Crystal	Space group	Theory	Compression modulus [GPa]
hexagonal cadmium zinc sulfide CdZn₂S₃	P6₃mc, no. 186	Stillinger-Weber (force field)	82
orthorhombic titanium niobium germanide TiNbGe₄	F222, no. 22	PET-MAD-S 1.6 (machine-learned potential)	122
hexagonal yttrium scandium aluminum oxide Y₂ScAlO₆	P-6m2, no. 187	MACE-MPA-0 (machine-learned potential)	150
trigonal Zr₂VCN₂	P-3m1, no. 164	SevenNet-0 (machine-learned potential)	271